Computed values

- α-cristobalite SiO2(101) with 4.9 single silanols per nm², reaction O-Co(C5H5)* + HCOOH → O-Co(O2CH)* + CpH (co-reactant's ligand exchange; following O-H* + CoCp2 → O-Co(C5H5)* + CpH; the grafted Co is bonded to one O and one OH of the surface), 1.63 nm² cell: transition-state theory on RPBE//r2SCAN+rVV10 (remark: r2SCAN+rVV10 missed its lab check on barriers; a lower path may exist; a spin crossing wasn't calculated; its electronic state is in doubt; the reference surface isn't in its lowest form) base-10 logarithm of the per-site rate (s⁻¹, per free site) of barrier crossing from the gas at 1 Torr and 100 °C -3.4, base-10 logarithm of the per-site rate (s⁻¹, per free site) of barrier crossing from the gas at 1 Torr and 200 °C -2.5, base-10 logarithm of the per-site rate (s⁻¹, per free site) of barrier crossing from the gas at 1 Torr and 300 °C -1.8, base-10 logarithm of the per-site rate (s⁻¹, per free site) of barrier crossing from the gas at 1 Torr and 400 °C -1.3, base-10 logarithm of the rate constant (s⁻¹) at 100 °C, with the adsorbed state as the initial state 3.7, base-10 logarithm of the rate constant (s⁻¹) at 200 °C, with the adsorbed state as the initial state 5.8
- Ge(110) with a single hydrogen atom chemisorbed on each first-layer germanium atom, etch step (*Ge)(*GeH)2GeF + H2O(g) → (*GeH)2GeF(OH) + *GeH (H2O breaking the Ge-Ge back bond), 1.36 nm² cell: transition-state theory on HSE06-D3(BJ)//r2SCAN+rVV10 (remark: r2SCAN+rVV10 missed its lab check on barriers) log10 reaction rate (s⁻¹ per free site, from gas, 1 Torr, 25 °C) -18.0, log10 reaction rate (s⁻¹ per free site, from gas, 1 Torr, 250 °C) -9.3, log10 reaction rate (s⁻¹ per free site, from gas, 1 Torr, 600 °C) -4.5, log10 of the forward rate constant (s⁻¹) at 25 °C, starting from the adsorbed reactant -12.9, log10 of the forward rate constant (s⁻¹) at 250 °C, starting from the adsorbed reactant -2.7
- β-Si₃N₄(0001) functionalized with 6.0 NH₂ and 6.0 NH per square nanometer, reaction Ta-N-H* + Si2Cl6 → Ta-N-Si(SiCl3)Cl2* + HCl (next cycle's ligand exchange; following N-H* + TaCl5 → N-TaCl4* + HCl and then N-TaCl4* + NH3 → N-TaCl3(NH2)* + HCl and then N-TaCl3(NH2)* + NH3 → N-TaCl2(NH2)2* + HCl and then N-TaCl2(NH2)2* + NH3 → N-TaCl(NH2)3* + HCl and then N-TaCl(NH2)3* + NH3 → N-Ta(NH2)4* + HCl; the grafted Ta is bonded to one NH of the surface; SiCl3 = trichlorosilyl), 1.50 nm² cell: transition-state theory on rev-vdW-DF2//r2SCAN+rVV10 (remark: r2SCAN+rVV10 missed its lab check on barriers; a higher saddle may lie on the way) log10 reaction rate (s⁻¹ per free site, from the gas, 1 Torr, 300 °C) 1.6, log10 reaction rate (s⁻¹ per free site, from the gas, 1 Torr, 400 °C) 1.3, log_10 k(100 °C) for barrier crossing by the adsorbed reactant (k in s⁻¹) -1.5, log_10 k(200 °C) for barrier crossing by the adsorbed reactant (k in s⁻¹) 1.6, log_10 k(300 °C) for barrier crossing by the adsorbed reactant (k in s⁻¹) 3.6, log_10 k(400 °C) for barrier crossing by the adsorbed reactant (k in s⁻¹) 5.0
- Si(110) with a single hydrogen atom chemisorbed on each first-layer silicon atom, etch step (*Si)(*SiH)Si(OH)2 + H2O(g) → (*SiH)Si(OH)3 + *SiH (H2O breaking the Si-Si back bond; once the site has reacted with 1 H2O), 1.25 nm² cell: transition-state theory on r2SCAN+rVV10 (remark: this method missed its lab check on barriers) log10 reaction rate (s⁻¹ per free site, from gas, 1 Torr, 25 °C) -8.1, log10 reaction rate (s⁻¹ per free site, from gas, 1 Torr, 250 °C) -3.4, log10 reaction rate (s⁻¹ per free site, from gas, 1 Torr, 600 °C) -0.8, log10 of the forward rate constant (s⁻¹) at 25 °C, starting from the adsorbed reactant -5.5, log10 of the forward rate constant (s⁻¹) at 250 °C, starting from the adsorbed reactant 2.4, log10 of the forward rate constant (s⁻¹) at 600 °C, starting from the adsorbed reactant 6.6